PET-MAD-S 1.6 (machine-learned potential) run on orthorhombic Mo2RhCo (Pmmm), [001] axis strained uniaxially by +2.4% finished: strain energy per atom = 7.413 meV atom⁻¹, tension-positive uniaxial stress = 7.145 GPa
GGA-PBEsol run on orthorhombic MgLuAlO4 (Imma), [010] axis strained uniaxially by +2% finished: strain energy per atom = 2.703 meV atom⁻¹, tension-positive uniaxial stress = 3.732 GPa
r2SCAN+D4 run on monoclinic Cu2ZnSiS4 (Pc), under biaxial strain of +1.5% in the (001) plane, other dimensions fixed finished: strain energy per atom = 5.156 meV atom⁻¹, average in-plane normal stress (+ tensile, − compressive) = 3.009 GPa
LDA run on tetragonal CdAs2 (I4122), -2.25% uniaxial deformation along [110], cell otherwise fixed finished: strain energy per atom = 3.278 meV atom⁻¹, tension-positive uniaxial stress = -1.977 GPa
GGA-PBEsol run on monoclinic Sc2Te2Se (Cc), [010], [001] shear strain component = +1.5% finished: strain energy per atom = 0.669 meV atom⁻¹, σ_shear = 0.525 GPa
MS-PBEl run on GaGeP (P3m1), +1.5% shear strain between [0001] and [11-20] finished: strain energy per atom = -0.452 meV atom⁻¹, σ_shear = 0.699 GPa
PET-MAD-S 1.6 (machine-learned potential) run on cubic RbRaF6 (Pm-3), [001] axis strained uniaxially by +2% finished: strain energy per atom = -3.577 meV atom⁻¹, tension-positive uniaxial stress = -1.557 GPa
GGA-PBEsol run on tetragonal rutile SnO2, ε_biax = +1.2% in the (110) plane finished: strain energy per atom = 5.168 meV atom⁻¹, average in-plane normal stress (+ tensile, − compressive) = 5.715 GPa
LDA run on In3Ga5Se5S3 (P3m1), -0.75% biaxial strain in the (0001) plane finished: strain energy per atom = 0.913 meV atom⁻¹, average in-plane normal stress (+ tensile, − compressive) = -0.836 GPa
PET-OMat-S (machine-learned potential) run on rhombohedral GaAlN2 (R3m), under biaxial strain of +2% in the (10-10) plane, other dimensions fixed finished: strain energy per atom = 12.04 meV atom⁻¹, average in-plane normal stress (+ tensile, − compressive) = 8.238 GPa
r²SCAN run on monoclinic Cd6Te5Se (Cm), ε_biax = +1.5% in the (010) plane finished: strain energy per atom = 3.036 meV atom⁻¹, average in-plane normal stress (+ tensile, − compressive) = 0.956 GPa
CHGNet 0.3.0 (machine-learned potential) run on cubic Sr2Si (Fm-3m), +0.8% biaxial strain in the (001) plane finished: strain energy per atom = 0.900 meV atom⁻¹, average in-plane normal stress (+ tensile, − compressive) = 0.481 GPa
r2SCAN+D3(BJ)-ATM run on orthorhombic YInO3 (Pnma), ε_biax = +3% in the (001) plane finished: strain energy per atom = 18.96 meV atom⁻¹, average in-plane normal stress (+ tensile, − compressive) = 7.591 GPa
GGA-PBEsol run on trigonal CsAgSnCl6 (P312), [11-20], [1-100] shear strain component = +6.75% finished: strain energy per atom = 2.022 meV atom⁻¹, σ_shear = 0.288 GPa
r²SCAN run on monoclinic Lu2BiAsO8 (C2), ε_biax = +1.2% in the (001) plane (remark: doubtful: the cells may differ in a second way, such as a distortion that only some of them made, so their differences needn't come from the stated change) finished: strain energy per atom = 1.066 meV atom⁻¹, average in-plane normal stress (+ tensile, − compressive) = 1.466 GPa
r2SCAN+D3(BJ) run on monoclinic SO3 (P21/c), ε_biax = +0.75% in the (001) plane finished: strain energy per atom = 0.223 meV atom⁻¹, average in-plane normal stress (+ tensile, − compressive) = 0.361 GPa